PBEsol on HSE06 geometries predicts that a defect pair of Sn at the In position and an O interstitial in bixbyite indium sesquioxide (Ia-3) (charge 0, spin 1/2, on the In site with 6 O at a mean 2.19 Å, about C1 symmetry, nucleus: Sn with 7 O at 2.04 to 2.22 Å, part of the defect, 2.04 Å from the atom with the most spin) (remark: this charge is never the stable one) has a net spin on the atom (in its Voronoi cell) of -0.006 electrons.
PBEsol on HSE06 geometries gives a defect pair of Al at the Sn position and N at the O position in tetragonal rutile stannic oxide (charge -1, spin 1/2, about C2v symmetry, nucleus: Sn with 6 O at 2.04 to 2.07 Å, 4.78 Å from the atom with the most spin) a net spin on the atom (in its Voronoi cell) of -0.001 electrons.
PBEsol on HSE06 geometries gives a defect pair of Ga at the Si position and interstitial Cu in quartz (silicon dioxide) (P3_221) (charge +1, spin 1/2, about C1 symmetry, nucleus: Si with 4 O at 1.59 to 1.64 Å, 2.82 Å from the atom with the most spin) a net spin on the atom (in its Voronoi cell) of 0.002 electrons.
HSE06 gives Os at the Ti position in rutile titania (P4_2/mnm) (charge +2, spin 1, about C2h symmetry, nucleus: Os with 6 O at 1.87 to 1.95 Å, part of the defect and with the most spin) a net spin on the atom (in its Voronoi cell) of 1.328 electrons, a net s spin on the atom (in its PAW sphere) of 0.073 electrons, a net p spin on the atom (in its PAW sphere) of 0.011 electrons, a net d spin on the atom (in its PAW sphere) of 1.360 electrons and a net f spin on the atom (in its PAW sphere) of -0.017 electrons.
PBEsol on HSE06 geometries predicts that a defect pair of Cl at the C position and vanadium at the Si position in 4H-silicon carbide (P6_3mc) (4H polytype, charge +2, spin 1, on the quasi-cubic site of C and the quasi-cubic site of Si, about C3v symmetry, nucleus: Si with 4 C at 1.85 to 1.93 Å, 2.68 Å from the atom with the most spin, mean of 3 alike) has a net spin on the atom (in its Voronoi cell) of 0.025 electrons.
PBEsol on HSE06 geometries predicts that a defect pair of Ge at the La position and N at the O position in hexagonal lanthanum(III) oxide (P-3m1) (charge +3, spin 1/2, on the O site with 4 La at a mean 2.39 Å, about C1 symmetry, nucleus: La with 7 O at 2.32 to 2.85 Å and 1 N at 2.86 Å, 2.86 Å from the atom with the most spin) has a net spin on the atom (in its Voronoi cell) of 0.007 electrons.
PBEsol on HSE06 geometries predicts that La on Hf's site next to interstitial Li in monoclinic HfO2 (P21/c) (charge +2, spin 1, about C1 symmetry, nucleus: Hf with 7 O at 2.04 to 2.20 Å and 1 Li at 2.51 Å, 2.08 Å from the atom with the most spin) has a net spin on the atom (in its Voronoi cell) of -0.013 electrons.
DD-PBE0 on HSE06 geometries gives a defect pair of Ta at the Zr position and interstitial H in monoclinic zirconium oxide (charge -1, spin 1/2, about C1 symmetry, nucleus: Ta with 1 H at 1.81 Å and 7 O at 2.07 to 2.32 Å, part of the defect and with the most spin) a net spin on the atom (in its Voronoi cell) of 0.664 electrons.
DD-PBE0 on HSE06 geometries gives a defect pair of Ti at the Hf position and Y at the Hf position in HZO (HfZrO4) (Pc) (polar orthorhombic phase, Hf and Zr in alternate (001) planes, charge 0, spin 1/2, about C1 symmetry, nucleus: Hf with 7 O at 2.09 to 2.21 Å, 2.13 Å from the atom with the most spin) (remark: a lower, rearranged state exists) a net spin on the atom (in its Voronoi cell) of -0.007 electrons.
PBEsol on HSE06 geometries predicts that a defect pair of substitutional Ga and interstitial Cr in diamond cubic silicon (Fd-3m) (charge 0, spin 5/2, about C3v symmetry, nucleus: Si with 4 Si at 2.35 to 2.42 Å and 1 Cr at 2.76 Å, 2.76 Å from the atom with the most spin, mean of 3 alike) has a net spin on the atom (in its Voronoi cell) of 0.071 electrons.
r2SCAN on HSE06 geometries gives the Sn–vacancy pair in cubic diamond (carbon) (charge -1, spin 1/2, about C2h symmetry, nucleus: C with 4 C at 1.52 to 1.55 Å, 2.4 Å from the atom with the most spin, mean of 4 alike) a net spin on the atom (in its Voronoi cell) of 0.013 electrons.
DD-PBE0 on HSE06 geometries predicts that Au at the Si position in zinc-blende SiGe (an ordered alloy, charge 0, spin 1/2, about Cs symmetry, nucleus: Si with 4 Ge at 2.35 to 2.40 Å, 4.78 Å from the atom with the most spin) (remark: not the lowest state that a search found; the ground state is unsure; sensitive to the k-mesh) has a net spin on the atom (in its Voronoi cell) of -0.004 electrons.
PBEsol on HSE06 geometries gives a defect pair of Ga at the Al position and La at the Al position in α-aluminium oxide (R-3c) (charge +1, spin 1/2, about C1 symmetry, nucleus: La with 10 O at 2.14 to 3.04 Å, part of the defect, 4.16 Å from the atom with the most spin) a net spin on the atom (in its Voronoi cell) of 0.035 electrons.
DD-PBE0 on HSE06 geometries predicts that N on P's site next to a vacancy of Ga in zinc-blende GaP (F-43m) (charge -2, spin 1/2, about C1 symmetry, nucleus: P with 4 Ga at 2.36 to 2.38 Å, 3.94 Å from the atom with the most spin) has a net spin on the atom (in its Voronoi cell) of 0.027 electrons.
HSE06 predicts that Ir on Ti's site in tetragonal SrTiO3 (I4/mcm) (charge +2, spin 3/2, about C1 symmetry, nucleus: Ir with 6 O at 1.89 to 1.92 Å, part of the defect and with the most spin) (remark: some of the distortion may be the host's own) has a net spin on the atom (in its Voronoi cell) of 1.606 electrons, a net s spin on the atom (in its PAW sphere) of 0.089 electrons, a net p spin on the atom (in its PAW sphere) of 0.009 electrons, a net d spin on the atom (in its PAW sphere) of 1.637 electrons and a net f spin on the atom (in its PAW sphere) of -0.002 electrons.
DD-PBE0 on HSE06 geometries predicts that Cr at the Ga position in zinc-blende gallium(III) arsenide (F-43m) (charge 0, spin 3/2, about C3v symmetry, nucleus: Ga with 4 As at 2.44 to 2.45 Å, 4.1 Å from the atom with the most spin, mean of 3 alike) has a net spin on the atom (in its Voronoi cell) of 0.019 electrons.
PBEsol on HSE06 geometries gives a defect pair of F at the O position and Y at the Ge position in α-quartz germanium oxide (charge -1, spin 1/2, about C1 symmetry, nucleus: F with 1 Y at 2.16 Å and 1 Ge at 2.17 Å, part of the defect, 2.17 Å from the atom with the most spin) (remark: this charge is never the stable one) a net spin on the atom (in its Voronoi cell) of 0.126 electrons.
DD-PBE0 on HSE06 geometries gives Mg on Si's site next to P on Si's site in beta-Si3N4 (P63/m) (charge +1, spin 1, about C1 symmetry, nucleus: Si with 4 N at 1.71 to 1.74 Å, 1.74 Å from the atom with the most spin) a net spin on the atom (in its Voronoi cell) of 0.005 electrons.
DD-PBE0 on HSE06 geometries predicts that Ge on Ga's site next to Mg on Ga's site in beta-Ga2O3 (C2/m) (charge +1, spin 1/2, on the Ga site with 4 O at a mean 1.84 Å and the Ga site with 6 O at a mean 2.00 Å, about C1 symmetry, nucleus: Ga with 4 O at 1.82 to 1.91 Å, 3.27 Å from the atom with the most spin) has a net spin on the atom (in its Voronoi cell) of -0.004 electrons.
PBEsol on HSE06 geometries gives Pb at the Ga position in hexagonal gallium(III) nitride (charge 0, spin 1/2, about C3v symmetry, nucleus: Pb with 4 N at 2.23 to 2.25 Å, part of the defect, 2.25 Å from the atom with the most spin) a net spin on the atom (in its Voronoi cell) of 0.178 electrons.
PBEsol on HSE06 geometries predicts that Ti on Al's site next to Zr on Al's site in wurtzite AlN (P63mc) (charge 0, spin 1, about Cs symmetry, nucleus: Ti with 4 N at 1.99 to 2.10 Å, part of the defect and with the most spin) (remark: the ground state is unsure) has a net spin on the atom (in its Voronoi cell) of 0.962 electrons.
r2SCAN on HSE06 geometries predicts that a defect pair of La at the Hf position and P at the Si position in zircon-type hafnium orthosilicate (charge +1, spin 1/2, about C2v symmetry, nucleus: La with 8 O at 2.29 to 2.49 Å, part of the defect, 2.43 Å from the atom with the most spin) (remark: not a gapped ground state in this method) has a net spin on the atom (in its Voronoi cell) of 0.022 electrons.
HSE06 predicts that a defect pair of Al at the Y position and N at the O position in cubic yttrium(III) oxide (Ia-3) (charge +2, spin 1/2, on the Y site with 6 O at a mean 2.28 Å, about C1 symmetry, nucleus: Al with 3 O at 1.78 to 1.81 Å and 1 N at 1.92 Å, part of the defect, 1.92 Å from the atom with the most spin) has a net spin on the atom (in its Voronoi cell) of 0.000 electrons, a net s spin on the atom (in its PAW sphere) of -0.003 electrons, a net p spin on the atom (in its PAW sphere) of -0.004 electrons and a net d spin on the atom (in its PAW sphere) of 0.001 electrons.